Calculated properties

vapor-phase elimination of atomic O from RuO3F to give RuO2F; CCSD(T)//ωB97X-D3(BJ) (remark: not checked against measurements; some of this molecule's thresholds have a large triples correction); energy required to break the bond at T = 0 K: 3.22 eV
trigonal Te in P3121, interstitial N; r2SCAN+rVV10 with HSE06 band edges (remark: an unsure finite-size correction; a lower state may be missing; a charge may not be stable; this method missed its lab check on levels); zero-phonon line for electron capture in charge state 0: 0.39 eV
asymmetric CSL boundary of fcc Cu with an N interstitial, Σ75, 52.2°, (3 -4 0)/(2 -11 10), number 12 of 90 candidate sites, most stable first, ranked by a machine-learned force field, solute areal density 1.04 nm⁻²; r2SCAN meta-GGA; minimum N–Cu separation: 1.94 Å; nitrogen solute charge by Bader partitioning: -1.23 e; volume of the N solute's Voronoi cell: 7.9 Å³
neutral Mg atom interacting with a neutral Se atom in vacuum, lowest state found, impact parameter b = 0, vs. Ecm; scalar-relativistic Hartree-Fock (remark: not checked against measurements); minimum internuclear distance at a collision energy of 1000 eV: 0.4684 Å; minimum internuclear distance at a collision energy of 3000 eV: 0.309 Å
Al2O3 on (001)-oriented Ge, mean line of the regular Ge atoms inside the Ge in a stack; PBEsol ΔSCF on HSE06 geometries (remark: one small model of the interface); difference of the Ge 2p binding energy from that of gaseous GeH4 (the solid's counted from the valence band maximum of Ge, and the gas's from the vacuum level): -7.23 eV
bare Ru(0001) surface, C atom (in C8H20N2Si; bonded to 3 H and C; C-C 1.53 Å; one of 3 alike) of reacted SiH2(NHtBu)2 (split into C8H21N2Si (on Ru) and H (on Ru)), at a coverage of 0.63/nm²; r2SCAN+rVV10 (remark: other products may be lower); d_C-H: 1.09 Å; perpendicular height above the outermost heavy atom of the adsorbate-free substrate: 4.2 Å
aqueous-phase displacement of H2O from the [IrCl(H2O)5]²⁺ ion by Cl⁻ to form [IrCl2(H2O)4]⁺; ωB97M-V/SMD//B3LYP-D4 with 12 explicit outer waters (remark: this method missed its lab check; the method's mean absolute error on like measurements is 1.8 log units); log stability constant (log₁₀ K) at 25 °C: 0.3; standard reaction Gibbs energy at 25 °C: -1.8 kJ/mol
methylated amorphous SiO2 as a model for SiOCH, with 2.8 Si–CH3 nm⁻² and 1.4 OH nm⁻², (3-aminopropyl)triethoxysilane adsorbed, surface cell area 1.45 nm²; transition-state theory on r2SCAN+rVV10 (remark: not checked against measurements; one patch of a glass that a learned potential made; the slab may have a lower form); Ea(molecular desorption, 250 °C) in the Arrhenius rate law: 1.30 eV; base-10 logarithm of the Arrhenius A factor for non-dissociative desorption in s⁻¹ at 250 °C: 20.9; 150 °C rate constant for desorption as the intact molecule, as log10(k/s⁻¹): 5.4; 250 °C rate constant for desorption as the intact molecule, as log10(k/s⁻¹): 8.4; 350 °C rate constant for desorption as the intact molecule, as log10(k/s⁻¹): 10.4; 450 °C rate constant for desorption as the intact molecule, as log10(k/s⁻¹): 11.8
gas-phase reaction Si(NMe2)3(OMe) → SiH(NMe2)3 + HCHO; ωB97M-V//PBE0-D3(BJ) (remark: not checked against measurements); molar enthalpy of reaction, Δ_rH_m, at 298 K: 207.6 kJ/mol; reaction Gibbs energy, ΔrG, at T = 298 K and p = 1 bar: 161 kJ/mol; reaction Gibbs energy, ΔrG, at T = 500 K and p = 1 bar: 128 kJ/mol; reaction Gibbs energy, ΔrG, at T = 700 K and p = 1 bar: 95 kJ/mol
ordered Hf0.5Zr0.5O2 in Pc, O-site vacancy, on the O sublattice with 2 Hf and 2 Zr neighbours, average bond length 2.19 Å, total magnetization 1 μB for q = +1 and 0 μB for q = 0, in a metastable structure at q = +1; DD-r2SCAN (remark: such barriers missed their lab check, and real ones can be far lower); classical electron-capture energy barrier from the crossing of the configuration-coordinate curves, initial charge +1: 0.37 eV; Marcus barrier for electron capture in charge state +1: 0.30 eV
amorphous In-Ga-Zn oxide (In:Ga:Zn = 3:1:2), In atom (neighbours O at 2.11, 2.12, 2.16, 2.19, 2.21 and 2.24 Å; nearest metal In at 3.13 Å; 4.6 Å from the defect) at an O vacancy (charge +1; the missing O was bonded to 2 In and 1 Ga; nearest metals Ga at 1.7 Å, In at 2.2 Å, In at 2.4 Å, Ga at 3.2 Å and Zn at 3.4 Å); LAK on r2SCAN geometries (remark: not checked against measurements; a learned potential made the glass; it may ionize in a larger cell; the isotropic part lacks core polarization; this form is never the stable one in HSE06); ¹¹⁵In isotropic hyperfine coupling constant: 65.2 MHz; principal hyperfine parameter Aii of ¹¹⁵In (smallest in magnitude): 60.9 MHz; principal value of A(¹¹⁵In) with the second-largest magnitude: 61.4 MHz; largest-magnitude principal value of the ¹¹⁵In hyperfine tensor: 73.4 MHz
Nb1 Os1 Te4 in Pmn2_1, r²SCAN geometry, a < b < c setting; PBEsol + Boltzmann transport with a constant relaxation time (remark: the same calculation in r2SCAN missed its lab check on Hall coefficients for a constant mean free path; without dispersion, so weakly bound layers or chains may lie too far apart; so anisotropic that a polycrystal's value can lie far from the mean); normal Hall coefficient at 295 K (low field along a, negative for n-type conduction): 26.9 ×10⁻¹⁰ m³/C; ordinary low-field Hall coefficient RH for B ∥ b at 295 K (negative for electrons): 18.9 ×10⁻¹⁰ m³/C; initial slope dρ_H/dB of the ordinary Hall resistivity at 295 K for B ∥ c (negative if electron-like): 18.4 ×10⁻¹⁰ m³/C; orientationally averaged weak-field ordinary Hall coefficient at 295 K: 21.4 ×10⁻¹⁰ m³/C